{"formula": "monoclinic WSeS (tungsten sulfoselenide)", "sg": "C2/m", "case": "arsenic atom occupying a sulfur lattice site (As_S) (site 1 of 2), 1 out of 8", "xc": "r²SCAN+rVV10", "remark": "doubtful: it includes the strain energy of another functional's geometry", "energy of substitution [eV]": 2.24}
{"formula": "tetragonal C3TaTiW", "sg": "I4mm", "case": "niobium atom occupying a tantalum lattice site (Nb_Ta), 1 out of 5", "xc": "PBE+rVV10L", "remark": "doubtful: it includes the strain energy of another functional's geometry", "energy of substitution [eV]": 0.10}
{"formula": "GaSe (gallium selenide)", "case": "zinc atom occupying a gallium lattice site (Zn_Ga) in a sheet, 1 out of 18", "xc": "PBEsol+D3(BJ)", "remark": "doubtful: it includes the strain energy of another functional's geometry", "energy of substitution [eV]": 1.29}
{"formula": "orthorhombic As2B3Sb", "sg": "Imm2", "case": "tellurium atom occupying an arsenic lattice site (Te_As), 1 out of 10", "xc": "DFT (PBE)", "remark": "doubtful: it includes the strain energy of another functional's geometry", "energy of substitution [eV]": 2.21}
{"formula": "rhombohedral NbS4W", "sg": "R3m", "case": "antimony atom occupying a niobium lattice site (Sb_Nb), 1 out of 4", "xc": "vdW-DF-cx", "remark": "doubtful: it includes the strain energy of another functional's geometry", "energy of substitution [eV]": 5.21}
{"formula": "orthorhombic Al3As2Sb", "sg": "Imm2", "case": "sulfur atom occupying an antimony lattice site (S_Sb), 1 out of 5", "xc": "PET-MAD-S 1.6 (machine-learned potential)", "energy of substitution [eV]": -1.25}
{"formula": "Cr3Si", "sg": "Pm-3n", "case": "Ga substituting for Si, 1 in 8", "xc": "r²SCAN+rVV10", "energy of substitution [eV]": 1.21}
{"formula": "tetragonal Mn2Si2Sm", "sg": "I4/mmm", "case": "arsenic atom occupying a silicon lattice site (As_Si), 1 out of 10", "xc": "DFT (PBEsol)", "energy of substitution [eV]": -0.54}
{"formula": "NbAs", "sg": "I41md", "case": "W substituting for Nb, 1 in 18", "xc": "DFT (PBEsol)", "energy of substitution [eV]": 1.47}
{"formula": "AlC2Ta3 MAX phase", "case": "gallium atom occupying an aluminum lattice site (Ga_Al), 1 out of 8", "xc": "MACE-MPA-0 (machine-learned potential)", "energy of substitution [eV]": 0.24}
{"formula": "monoclinic Mg3O8Zn5", "sg": "Cm", "case": "aluminum atom occupying a zinc lattice site (Al_Zn) (site 4 of 4), 1 out of 10", "xc": "DFT (PBE)", "energy of substitution [eV]": -2.54}
{"formula": "B2 MnPd", "case": "cobalt atom occupying a manganese lattice site (Co_Mn), 1 out of 16", "xc": "DFT (r2SCAN)", "remark": "doubtful: it includes the strain energy of another functional's geometry", "energy of substitution [eV]": 1.00}
{"formula": "1T-TaS2", "sg": "P-3m1", "case": "P substituting for S, 1 in 18", "xc": "r²SCAN+D3(BJ)", "energy of substitution [eV]": 1.43}
{"formula": "SnHfGe2", "sg": "R3m", "case": "Ga substituting for Hf, 1 in 7", "xc": "DFT (PBE)", "energy of substitution [eV]": -0.28}
{"formula": "MnP-type iridium monosilicide", "case": "arsenic atom occupying a silicon lattice site (As_Si), 1 out of 16", "xc": "DFT (r2SCAN)", "remark": "doubtful: it includes the strain energy of another functional's geometry", "energy of substitution [eV]": 0.87}
{"formula": "trigonal Ga3InN4", "sg": "P3m1", "case": "tin atom occupying a gallium lattice site (Sn_Ga) (site 3 of 3), 1 out of 12", "xc": "DFT (PBEsol)", "energy of substitution [eV]": 2.00}
{"formula": "AgCuGa2Se4", "sg": "I-4", "case": "Cd substituting for Ag, 1 in 4", "xc": "DFT (PBE)", "energy of substitution [eV]": 0.09}
{"formula": "monoclinic K2PtS2", "sg": "C2/m", "case": "iron atom occupying a platinum lattice site (Fe_Pt), 1 out of 7", "xc": "DFT (PBE)", "remark": "doubtful: it includes the strain energy of another functional's geometry", "energy of substitution [eV]": 0.91}
{"formula": "trigonal SSe7Sn4", "sg": "P3m1", "case": "antimony atom occupying a selenium lattice site (Sb_Se) (site 3 of 3), 1 out of 21", "xc": "r²SCAN+rVV10", "remark": "doubtful: it includes the strain energy of another functional's geometry", "energy of substitution [eV]": 1.91}
{"formula": "trigonal CNbTa", "sg": "P3m1", "case": "chromium atom occupying a niobium lattice site (Cr_Nb), 1 out of 9", "xc": "DFT (r2SCAN)", "remark": "doubtful: it includes the strain energy of another functional's geometry", "energy of substitution [eV]": 1.79}
{"formula": "cubic CHf4N3", "sg": "Pm-3m", "case": "germanium atom occupying a carbon lattice site (Ge_C), 1 out of 4", "xc": "PET-MAD-S 1.6 (machine-learned potential)", "energy of substitution [eV]": 4.03}
{"formula": "orthorhombic Cs2F3Rb", "sg": "Fmmm", "case": "selenium atom occupying a fluorine lattice site (Se_F) (next to 2 Cs and 4 Rb), -1.2% biaxial strain in the (110) plane (cubic {100}), 1 in 15 substituted", "xc": "DFT (PBE)", "energy of substitution [eV]": 5.02}
{"formula": "tetragonal NZr2", "sg": "P42/mnm", "case": "hafnium atom occupying a zirconium lattice site (Hf_Zr), 1 out of 16", "xc": "MACE-MPA-0 (machine-learned potential)", "energy of substitution [eV]": -0.05}
{"formula": "monoclinic Al3Ga2", "sg": "C2/m", "case": "lithium atom occupying a gallium lattice site (Li_Ga), 1 out of 12", "xc": "DFT (PBEsol)", "remark": "doubtful: it includes the strain energy of another functional's geometry", "energy of substitution [eV]": -0.47}
{"formula": "orthorhombic AsAuSr", "sg": "Cmcm", "case": "tin atom occupying an arsenic lattice site (Sn_As), (10-10) biaxial strain ε_∥ = +3% (ordered-cell indexing), 1 of 8 sublattice sites", "xc": "PBEsol+D3(BJ)", "remark": "doubtful: it includes the strain energy of another functional's geometry", "energy of substitution [eV]": 0.36}
{"formula": "monoclinic Al7As2P2Sb3", "sg": "Cm", "case": "silicon atom occupying an arsenic lattice site (Si_As) (site 1 of 2), 1 out of 6", "xc": "PET-OMat-S (machine-learned potential)", "energy of substitution [eV]": 1.63}
{"formula": "Zr2TaNbN4", "sg": "Pmm2", "case": "Hf substituting for Nb, 1 in 4", "xc": "DFT (PBEsol)", "remark": "doubtful: two programs disagree under PBEsol", "energy of substitution [eV]": -1.12}
{"formula": "trigonal C3MoNbW", "sg": "P3m1", "case": "nitrogen atom occupying a carbon lattice site (N_C) (next to 3 Mo and 3 Nb), 1 out of 12", "xc": "rev-vdW-DF2", "remark": "doubtful: it includes the strain energy of another functional's geometry", "energy of substitution [eV]": -2.04}
{"formula": "rhombohedral Cd3SeTe3Zn", "sg": "R3m", "case": "gallium atom occupying a cadmium lattice site (Ga_Cd) (site 3 of 3), 1 out of 12", "xc": "PET-OMat-S (machine-learned potential)", "energy of substitution [eV]": 0.51}
{"formula": "hexagonal S2Se2TaW", "sg": "P-6m2", "case": "niobium atom occupying a tantalum lattice site (Nb_Ta), 1 out of 4", "xc": "PBE+D3(BJ)", "energy of substitution [eV]": -0.03}
{"formula": "SrCd", "sg": "Pm-3m", "case": "Ca substituting for Sr, 1 in 16", "xc": "PET-MAD-S 1.6 (machine-learned potential)", "energy of substitution [eV]": 0.02}
{"formula": "trigonal N2WZr", "sg": "P3", "case": "hafnium atom occupying a zirconium lattice site (Hf_Zr) (3-fold site), 1 out of 9", "xc": "DFT (r2SCAN)", "remark": "doubtful: it includes the strain energy of another functional's geometry", "energy of substitution [eV]": 0.02}